Computed values

## a rearranged form of fluorinated monoclinic HfO2(-111), with F, after adsorbing 4.6 HF per nm², 1.31 nm² cell
r2SCAN+rVV10 results
remark: a rebuilt layer, which a real surface needn't reach
mean Bader charge of lifted surface O bonded to 2 H from the added atoms, before modification: -1.33 e
mean Bader charge after the modification, lifted surface O bonded to 2 H of the added atoms: -1.23 e
initial mean length of the O–Hf back bonds that survive modification, for surface O that ends up lifted and bonded to 2 added H: 2.018 angstrom
mean bond length after surface treatment for the retained back bonds to hafnium of a lifted surface oxygen atom binding 2 added H: 2.234 angstrom

## gaseous SiCl3(OtBu), name: (tert-butoxy)trichlorosilane
CCSD(T)//ωB97X-D3(BJ) results
remark: not checked against measurements
vertical ionisation energy (VIE): 10.94 eV
IE_ad: 10.05 eV

## reaction Ni(CH2CHCH2)2* + H* → Ni(CH2CHCH2)* + CH3CHCH2* on Si-terminated NiSi2(111) precovered with 7.8 H per nm², supercell area of 1.15 nm²
RPBE//rev-vdW-DF2 results
remark: the layer rearranges into a higher form than its reference, and a lower one may exist; the barrier may be too low, as DFT didn't follow the whole path; DFT didn't follow the whole path
transition-state energy relative to the separately adsorbed reactants: 0.16 eV

## surface reaction cyclo[C(CH3)(NCH3)N(CH3)SiH2]* -> cyclo[C(CH3)(NCH3)N(CH3)SiH]* + H* on mixed Ni–Si-terminated NiSi(010) (cell setting with b < a < c)
optB88-vdW//rev-vdW-DF2 results
remark: not checked against measurements; a bond is so stretched that an adsorbate may be little more than its pieces
reaction energy for separately adsorbed reactants and products: -0.60 eV

## amorphous indium-gallium oxide (1:1 In:Ga), O atom (bonded to 3 In and 1 Ga; 3.06 Å from the defect) at an O vacancy holding one H (charge +1; as H on metal; the missing O was bonded to 1 In and 2 Ga; nearest metals Ga at 1.6 Å, In at 2.2 Å, Ga at 2.8 Å, In at 3.4 Å and Ga at 3.6 Å)
r2SCAN results
remark: not checked against measurements; a learned potential made the glass; includes a lasting rearrangement of the glass; without the cell's charged background, about 0.2 eV higher per unit of positive charge; with the core hole its sign may differ
O 1s binding energy shift in the initial-state approximation, relative to the O mean in the pristine film: 0.48 eV
initial-state O 1s core-level binding energy shift relative to the same atom in the defect-free structure: 0.22 eV

## amorphous In-Ga-Zn oxide (In:Ga:Zn = 2:1:1), O atom (bonded to 3 In and 1 Ga; 3.69 Å from the defect) at interstitial H (charge +1; as a hydroxyl; nearest metals Zn at 2.5 Å, In at 2.5 Å, Ga at 2.7 Å, In at 2.7 Å and In at 2.9 Å)
LAK on r2SCAN geometries results
remark: such values missed their lab check; a learned potential made the glass; includes a lasting rearrangement of the glass
¹⁷O quadrupole coupling constant (C_Q): 1.87 MHz

## aqueous cleavage of the Si-O bond of SiF3-OAl(OH)3⁻ (a cluster model of a silicate of Al) by F⁻, 3 added explicit waters, c(etchant) = 1 mol/L, along the associative path
ωB97M-V/SMD//B3LYP-D4 results
remark: this method missed its lab check; continuum solvation is poor at so high a charge; includes the metal's uptake of water; the metal may hold too few waters; forms with a further bridge, which can be much lower, were left out
complexation free energy at 25 °C (reactant complex minus separated reactants): 36.8 kJ/mol
relative Gibbs energy of intermediate 1 (adduct, 25 °C, separated reactants = 0): 1.7 kJ/mol
ΔG of TS2 vs. separated reactants (Si–O formation, 25 °C): 30.9 kJ/mol
Gibbs energy ΔG of the 2nd intermediate (addition complex) relative to the infinitely separated reactants at 25 °C: 23.1 kJ/mol
TS3 Gibbs energy vs. free reactants (2 H transfers, 25 °C): 48.3 kJ/mol
G_rel of the 3rd intermediate (adduct, T = 25 °C, zero at isolated reactants): 8.9 kJ/mol

## fluorinated monoclinic ZrO2(-111) carrying 18.0 F per square nanometre, etch step HCl(g) → Cl (on 1 Zr) + H (on 1 O), with the surface's Zr-F, Zr-F and Zr-F formed, and F-Zr, Zr-F and Zr-F parted (HCl splitting its H-Cl bond, starting over Zr and O), cell area 1.33 nm²
r2SCAN+rVV10 results
remark: the saddle covers only a later part of the step; the surface is metastable, as it has a lower form
scissile Cl–H bond length in the transition structure: 1.59 angstrom
lower bound on the imaginary frequency of the transition state: 531 cm^-1

## surface-fluorinated monoclinic ZrO2(-111) (F coverage: 18.0 atoms/nm²), reaction Zr(tfac)3* + F* → Zr vacancy + ZrF(tfac)3(g) (tfac = trifluoroacetylacetonate) at a top Zr atom (originally bonded to 6 F; already out on the surface, 6.4 Å from its lattice site), rebuilt surface geometry, in-plane cell area 1.33 nm²
r2SCAN+rVV10 results
remark: not checked against measurements; crowded by its periodic images; includes a rearrangement of the surface; the surface has many rebuilt forms, and lower ones may exist; the surface is metastable, as it has a lower form
energy to desorb the etch product: 3.51 eV

## aqueous [Hg(C2H4NO2)(OH)(H2O)] complex, distorted seesaw, singlet, ligand bound by 1 amine N and 1 carboxyl O; ligand, in any protonation state: glycinate
ωB97M-V/SMD//B3LYP-D4 with no outer waters results
intrinsic atomic orbital (IAO) charge of the Hg atom: 1.34 e
IAO partial charge summed over the glycinate ligand: -0.70 e
IAO charge on the hydroxide ligand: -0.66 e
IAO-derived charge of the aquo ligand: 0.01 e
partial charge on the most positive H atom from intrinsic atomic orbital analysis: 0.419 e

## single Fe atom adsorbed on Mo(211)
transition-state theory on r2SCAN+rVV10 results
remark: this method missed its lab check on barriers; the slab's magnetism may be an artefact; the prefactor is assumed, and may be tenfold off
rate constant kex(25 °C) per path for exchange with a surface atom: 9.9e-16 s⁻¹
rate constant kex(100 °C) per path for exchange with a surface atom: 3.3e-10 s⁻¹
rate constant kex(250 °C) per path for exchange with a surface atom: 0.00065 s⁻¹
rate constant kex(400 °C) per path for exchange with a surface atom: 2.0 s⁻¹

## α-AlF3(01-12) at its fivefold site, ligand transfer F* + HCl → Cl* + HF, which hands Cl to a top Al atom (originally bonded to 5 F), 1.92 nm² cell
HSE06-D3(BJ)//r2SCAN+rVV10 results
remark: not checked against measurements
lowest bound-state energy found, referenced to the separated reactants: -1.19 eV

## diamond cubic Si (space group Fd-3m, #227), Zn_{Si}–Pt_{Si} pair, charge -1, spin 1/2, about Cs symmetry, nucleus: Si with 4 Si at 2.35 to 2.36 Å, 3.92 Å from the atom with the most spin, mean of 2 alike
DD-PBE0 on HSE06 geometries results
remark: sensitive to the k-mesh
atomic spin population (Voronoi partitioning): 0.033 electrons

## a Si vacancy near the interface of Al2O3 on Si(001), 3.0 Å into the Si from interface 2, the lower (001) face of Si against Al2O3, at a site bonded to 4 Si
HSE06 results
remark: one site in one model; one charge is only metastable; includes a wider rearrangement of the stack; not converged with the cell's size; an unsure charge correction; this method missed its lab check; includes rebonding
ΔQ between the relaxed geometries of charge states -2 and -4: 9.0 amu^½ Å

## 6L WS2 stack with AbA BcB CaC BcB CaC AbA stacking, site order: bottom to top, uppercase = anion
HSE06 on r2SCAN+rVV10 geometries results
remark: not checked against measurements
change in average atomic-site electrostatic potential from layer 1 to layer 2 (numbered from the bottom up): -41.6 mV
change in average atomic-site electrostatic potential from layer 2 to layer 3 (numbered from the bottom up): -48.8 mV
change in average atomic-site electrostatic potential from layer 3 to layer 4 (numbered from the bottom up): 48.9 mV
change in average atomic-site electrostatic potential from layer 4 to layer 5 (numbered from the bottom up): -49.5 mV
change in average atomic-site electrostatic potential from layer 5 to layer 6 (numbered from the bottom up): -54.4 mV

## interstitial H near the monoclinic ZrO2(001)/amorphous SiO2 interface, within amorphous SiO2, 0.4 Å off interface 1, attached to 1 O in charge state q = +1, to 2 Zr in charge state q = -1
HSE06 results
remark: one site in one model; its depth differs with its charge
net spin moment of the cell at charge -1: 0.00 μ_B
shortest bond length of the H atom, to Zr, charge state -1: 1.982 angstrom
intrinsic atomic orbital (IAO) partial charge of H in charge state -1: -0.28 e

## bare (111)-oriented copper surface, O atom (bonded to C; O-C 1.14 Å; one of 2 alike) of intact adsorbed Co2(CO)8, surface concentration Γ = 1.14 nm⁻²
r2SCAN ΔSCF on r2SCAN+rVV10 geometries results
remark: its lab check passed, but had no case like this; at best metastable, as a reacted form is lower; a charge-transfer final state, so the main line may lie higher
BE(O 1s) relative to the Fermi edge with single-line experimental calibration: 533.37 eV

## wurtzite GaN (space group P63mc, #186), Ge_{Ga}–F_{N} pair, most stable geometry for each charge state
HSE06 results
remark: not checked against measurements
E_f(strained) − E_f(unstrained) for q = +1 at EF = E_VBM, hydrostatic ΔV/V0 = -1.5%: 106 meV
E_f(strained) − E_f(unstrained) for q = +1 at EF = E_VBM, hydrostatic ΔV/V0 = +1.5%: -108 meV
E_form(ε_biax = -2%) − E_form(ε_biax = 0), (001) plane, q = +1, EF = EV: 264 meV
E_form(ε_biax = +2%) − E_form(ε_biax = 0), (001) plane, q = +1, EF = EV: -234 meV
change in defect formation energy at -1% strain under uniaxial stress along [100] for charge state +1, most favorable orientation, Fermi level at the VBM: 50 meV
change in defect formation energy at +1% strain under uniaxial stress along [100] for charge state +1, most favorable orientation, Fermi level at the VBM: -47 meV

## bare (0001)-oriented titanium surface, ordered monolayer of the carboxylic acid C13H26O2 (R-COOH → RCOO* + ½ H2, R = dodecyl), 5.39 molecules/nm², 2 per cell
BEEF-vdW on rev-vdW-DF2 geometries results
remark: not checked against measurements; r2SCAN+rVV10's magnetism here may be an artefact
bare-surface work function Φ0: 4.53 eV

## gas-phase dissociative electron attachment e⁻ + NbF5(SMe2) → NbF4(SMe2)⁻ (as loosely held pieces) + F
ωB97M-V//ωB97X-D3(BJ) results
remark: not checked against measurements
thermochemical threshold at 0 K: 4.16 eV

## alpha-Al2O3, Ca_{Al}–C_{O} pair, charge -1, spin 1, about C1 symmetry, nucleus: C with 3 Al at 1.91 to 2.08 Å and 1 Ca at 2.34 Å, part of the defect and with the most spin
r2SCAN on HSE06 geometries results
remark: in a test radical the isotropic part was over 25% off the all-electron value
A_iso(¹³C): 80.0 MHz
¹³C anisotropic hyperfine parameter b (A∥ = a + 2b): -36.0 MHz

## SiO2(101) (α-cristobalite, single SiOH: 4.9 nm⁻²), surface O atom (bonded to Si, and to Co of the adsorbate; 0.3 Å below the adsorbate-free surface's top heavy atom) beside the adsorbed product of the step O-Co(C5H5)* + HCOOH → O-Co(O2CH)* + CpH (earlier: CoCp2 binds at O-H and loses Cp as CpH), surface concentration Γ = 0.61 nm⁻²
HSE06 ΔSCF on r2SCAN+rVV10 geometries results
remark: its lab check passed, but had no case like this; the product may have lower forms
O 1s core-level binding energy (CLBE, from the surface's pre-adsorption vacuum level, aligned to one measured peak): 536.17 eV
ΔBE(O 1s) vs. the substrate peak: -1.78 eV

## amorphous indium-gallium oxide (2:1 In:Ga), O atom (neighbours In at 2.03 Å (which has 4 O), In at 2.04 Å (4 O), In at 2.12 Å (6 O); 1.82 Å from the defect) at an O vacancy (charge +2; the missing O was bonded to 3 In and 1 Ga; nearest metals In at 2.3 Å, Ga at 2.4 Å, In at 2.5 Å, In at 3.2 Å and Ga at 3.5 Å), broadened by 1 eV, energy scale aligned to the experimental peak of ZnO
r2SCAN with half a core hole results
remark: not checked against measurements; a learned potential made the glass
maximum cross-section σ_max of the 1st of 4 O K-edge absorption peaks: 1.21 Mb
cross section at the 2nd of 4 maxima in the O K-edge NEXAFS: 0.91 Mb
σ_abs at the 3rd of 4 O K-edge peaks: 0.46 Mb
O K-edge XAS peak cross-section (peak 4 of 4): 0.47 Mb

## MoOI3 surface species on a Mo5Si3(110) slab with silicon termination
rev-vdW-DF2 results
remark: this method missed its lab check
adsorption energy (negative values indicate binding): -4.13 eV
energy of formation from Mo(s), HI(g), H2O(g) and H2(g): -4.88 eV

## gas-phase adduct of Ti(OH)2I2 with H2O preceding protonolysis to Ti(OH)3I and HI, spin singlet
PW6B95-D3(BJ)//ωB97X-D3(BJ) results
remark: not checked against measurements
relative enthalpy ΔH at 298 K (isolated reactants taken as zero): -40.5 kJ/mol

## (OH + H)/GaAs(110) (one Ga-OH bond per top Ga, one As-H bond per top As), surface O atom (bonded to H and Ga, and to In of the adsorbate; level with the adsorbate-free surface's top heavy atom) beside the adsorbed product of the step O-H* + InMe3 → O-InMe2* + CH4, surface concentration Γ = 0.74 nm⁻²
PBEsol ΔSCF on r2SCAN+rVV10 geometries results
remark: its lab check passed, but had no case like this; the surface is metastable, as it has a lower form; the product may have lower forms
O 1s core-level binding energy (CLBE, from the surface's pre-adsorption vacuum level, aligned to one measured peak): 536.53 eV

## RhCl2 adsorbate on Rh(100)
rev-vdW-DF2 results
remark: this method missed its lab check
formation energy with Rh(s), HCl(g) and H2(g) as reference states: -1.86 eV

## Hf0.5Zr0.5O2 (polar orthorhombic Pca2₁) doped with Gd on 12.5% of the cation sublattice and charge-balanced by vacancies on 3.12% of O sites, -2% biaxial strain relative to the polar phase's (111) plane, lowest-energy orientation for this phase, one Hf14Zr14Gd4O62 SQS cell
HSE06 on r2SCAN+rVV10 geometries results
remark: not checked against measurements
relative energy with respect to the ferroelectric Pca2_1 film: -0.3 meV per formula unit

## F-decorated V_N near the interface between Al2O3 and GaN(0001), 0.9 Å inside GaN from interface 2, Al2O3/GaN on the (000-1) N face
HISS results
remark: one site in one model; a lower state of another sort isn't counted; not checked against measurements
binding energy relative to an isolated F atom (positive if bound) with the Fermi level at the valence band maximum of GaN: 5.32 eV

## hydroxylated hexagonal La2O3(0001) (10.0 OH/nm²), O atom (in C2H3O2; bonded to C, and to 2 La of the surface; accepting an H bond from O) of the adsorbed product of the step OH* + AcOH → OAc* + H2O, surface concentration Γ = 0.83 nm⁻²
PBEsol ΔSCF on r2SCAN+rVV10 geometries results
remark: not checked against measurements; one of several forms of this termination; the surface is metastable, as it has a lower form; the product may have lower forms; a little less sure, as it converged slowly
O 1s BE shift (reference: O attached to C in AcOH vapor): -2.60 eV

## orthorhombic Si2N2O (space group Cmc21, #36), point defect Bi_{Si}, total spin moment of 0 μB in the +1 charge state and 1 μB in the 0 charge state
HSE06 results
remark: such energies were too low in their lab check
vertical emission energy for recombination of a conduction band electron with the defect in charge state +1: 3.50 eV
vertical optical ionization energy, electron to the conduction band, initial charge state 0: 5.85 eV
vertical luminescence energy for valence-band hole capture, initial defect charge 0: 0.75 eV
optical ionization energy (vertical) for hole detrapping from charge +1: 3.09 eV

## gas-phase dissociation Co(NH2)(cod) → Co(cod) + NH2, cod: 1,5-cyclooctadiene
ωB97M-V//ωB97X-D3(BJ) results
remark: not checked against measurements; spin-contaminated
energy required to break the bond at T = 0 K: 3.33 eV